Computed values

HSE06 on r2SCAN geometries run on amorphous InGaZnO4 cooled from the melt at 270 K/ps, O atom (neighbours Ga at 1.84 Å (which has 4 O), Zn at 1.96 Å (4 O), In at 2.15 Å (4 O); 2.68 Å from the defect) at an O vacancy (charge +1; the missing O was bonded to 2 In and 1 Ga; nearest metals In at 1.1 Å, In at 2.4 Å, Ga at 2.9 Å, Ga at 3.3 Å and Zn at 3.7 Å) (remark: a learned potential made the glass; the structure isn't a minimum in HSE06; this form is never the stable one in HSE06) finished: N_s↑ − N_s↓ in the atom's PAW sphere = 0.009 electrons, α minus β p-electron population in the atom's PAW sphere = 0.063 electrons
LAK on r2SCAN geometries run on non-crystalline In–Ga–Zn oxide with [In]:[Ga]:[Zn] = 1:3:6, In atom (neighbours O at 2.07, 2.11, 2.20, 2.21, 2.26 and 2.32 Å; nearest metal Ga at 2.94 Å; 3.72 Å from the defect) at an O vacancy (charge +1; the missing O was bonded to 2 Ga and 1 Zn; nearest metals Ga at 1.5 Å, Ga at 1.6 Å, Zn at 3.0 Å, Zn at 3.1 Å and Zn at 3.5 Å) (remark: a learned potential made the glass; this form is never the stable one in HSE06) finished: N_s↑ − N_s↓ in the atom's PAW sphere = 0.002 electrons, α minus β p-electron population in the atom's PAW sphere = 0.001 electrons, d contribution to the atomic spin moment inside the PAW sphere = 0.000 electrons
LAK on r2SCAN geometries run on a-Ga-Zn-O (cation ratio Ga:Zn = 5:1), Zn atom (neighbours O at 1.92, 1.92, 2.01 and 2.14 Å; H at 1.86 Å; nearest metal Ga at 2.88 Å; 1.86 Å from the defect) at interstitial H (charge 0; as H on metal; nearest metals Zn at 1.9 Å, Ga at 1.9 Å, Ga at 2.2 Å, Ga at 2.9 Å and Zn at 2.9 Å) (remark: a learned potential made the glass; this form is never the stable one in HSE06) finished: N_s↑ − N_s↓ in the atom's PAW sphere = -0.005 electrons, α minus β p-electron population in the atom's PAW sphere = -0.004 electrons, d contribution to the atomic spin moment inside the PAW sphere = 0.043 electrons
HSE06 on r2SCAN geometries run on non-crystalline In–Ga–Zn oxide with [In]:[Ga]:[Zn] = 5:1:6, O atom (neighbours Zn at 1.95 Å (which has 4 O), Zn at 1.98 Å (4 O), Zn at 2.04 Å (5 O), In at 2.21 Å (4 O); 3.39 Å from the defect) at an O vacancy (charge +1; the missing O was bonded to 1 In, 1 Ga and 2 Zn; nearest metals Ga at 1.9 Å, In at 2.0 Å, Zn at 2.0 Å, Zn at 2.8 Å and Zn at 2.9 Å) (remark: a learned potential made the glass; it may ionize in a larger cell; this form is never the stable one in HSE06) finished: N_s↑ − N_s↓ in the atom's PAW sphere = 0.005 electrons, α minus β p-electron population in the atom's PAW sphere = 0.044 electrons
LAK on r2SCAN geometries run on non-crystalline In–Ga–Zn oxide with [In]:[Ga]:[Zn] = 1:1:2, In atom (neighbours O at 2.11, 2.11, 2.11 and 2.17 Å; nearest metal Zn at 3.07 Å; 2.05 Å from the defect) with the most spin in its sphere at an O vacancy (charge +1; the missing O was bonded to 1 In, 1 Ga and 2 Zn; nearest metals Zn at 1.8 Å, In at 2.0 Å, Zn at 2.3 Å, Ga at 2.5 Å and Zn at 3.2 Å) (remark: a learned potential made the glass; it may ionize in a larger cell; this form is never the stable one in HSE06) finished: N_s↑ − N_s↓ in the atom's PAW sphere = 0.078 electrons, α minus β p-electron population in the atom's PAW sphere = 0.044 electrons, d contribution to the atomic spin moment inside the PAW sphere = 0.008 electrons
LAK on r2SCAN geometries run on non-crystalline In–Ga–Zn oxide with [In]:[Ga]:[Zn] = 1:3:2, Ga atom (neighbours O at 1.83, 1.85 and 1.86 Å; nearest metal Ga at 3.02 Å; 1.81 Å from the defect) at an O vacancy (charge +1; the missing O was bonded to 2 Ga and 1 Zn; nearest metals Ga at 1.8 Å, Ga at 1.9 Å, Zn at 2.7 Å, Ga at 3.5 Å and Zn at 3.6 Å) (remark: a learned potential made the glass; this form is never the stable one in HSE06) finished: N_s↑ − N_s↓ in the atom's PAW sphere = 0.042 electrons, α minus β p-electron population in the atom's PAW sphere = 0.071 electrons, d contribution to the atomic spin moment inside the PAW sphere = 0.011 electrons
LAK on r2SCAN geometries run on amorphous In-Ga-Zn oxide (In:Ga:Zn = 2:3:1), In atom (neighbours O at 2.05, 2.09, 2.13, 2.34 and 2.38 Å; nearest metal Ga at 3.18 Å; 2.23 Å from the defect) at an O vacancy (charge +1; the missing O was bonded to 2 In and 2 Ga; nearest metals Ga at 1.8 Å, Ga at 2.1 Å, In at 2.2 Å, In at 2.5 Å and Zn at 3.3 Å) (remark: a learned potential made the glass; this form is never the stable one in HSE06) finished: N_s↑ − N_s↓ in the atom's PAW sphere = 0.004 electrons, α minus β p-electron population in the atom's PAW sphere = 0.002 electrons, d contribution to the atomic spin moment inside the PAW sphere = 0.002 electrons
HSE06 on r2SCAN geometries run on a-Ga-Zn-O (cation ratio Ga:Zn = 1:1), H atom (neighbours Ga at 1.70 Å (which has 3 O), Ga at 1.73 Å (3 O); nearest O at 2.66 and 2.69 Å) at an O vacancy holding one H (charge 0; as H on metal; the missing O was bonded to 2 Ga and 1 Zn; nearest metals Ga at 1.8 Å, Ga at 2.0 Å, Zn at 2.4 Å, Ga at 3.6 Å and Ga at 3.7 Å) (remark: a learned potential made the glass; this form is never the stable one in HSE06) finished: N_s↑ − N_s↓ in the atom's PAW sphere = 0.017 electrons